Calculated properties

NiAs-type RhTe (10-11) grown on orthorhombic ZnCl₂ (010)
functional: r2SCAN+rVV10
shortest distance across the interface: 2.39 Å
dipole-induced potential shift at the interface: -1.12 eV

I-42d CaGeN2(110) on Fm-3m BaF2(111)
functional: r2SCAN+rVV10
work of separation (WoS): 0.862 J m⁻²
shortest distance across the interface: 1.97 Å
dipole-induced potential shift at the interface: 0.666 eV

face-centered cubic Au (100) contact to cubic CaS (100)
functional: r2SCAN+rVV10 with HSE06 band edges
remark: this method failed a lab check: a barrier's change between two metals on one substrate
Schottky barrier height for electrons: 1.46 eV
Schottky barrier height for holes: 1.94 eV

hexagonal HfB₂ (10-11) grown on tetragonal Cu₂ZnSiTe₄ (103)
functional: r2SCAN+rVV10
remark: this method failed a lab check: work of separation
work of separation (WoS): 1.58 J m⁻²

Cmcm YGe3(010) on Pm-3m TiRu(100)
functional: r2SCAN+rVV10
work of separation (WoS): 4.50 J m⁻²
shortest distance across the interface: 2.40 Å
work function difference (YGe₃ minus TiRu): 1.04 eV

monolayer SnSe₂ in contact with Ag (111)
functional: r2SCAN+rVV10 with HSE06 band edges
remark: this method failed a lab check: a barrier's change between two contacts, against spectra
Schottky barrier height for electrons: -0.0115 eV
Schottky barrier height for holes: 1.45 eV

vertical InOCl/MoO₃ heterostructure of monolayers
functional: r2SCAN+rVV10 with HSE06 band edges
remark: this method failed a lab check: barrier for holes
ΔE_v (MoO₃ relative to InOCl): -0.864 eV

Fm-3m KF(100) on Fd-3m Ge(100)
functional: r2SCAN+rVV10
work of separation (WoS): 0.285 J m⁻²
shortest distance across the interface: 1.92 Å
dipole-induced potential shift at the interface: -2.28 eV